Simulation summary

PBEsol gives a (110) film of Ca4ZrPd5 (about 10 Å thick ({110} on the underlying cubic axes), with Cd for the outermost Ca) an E_vac − EF of 4.3 eV.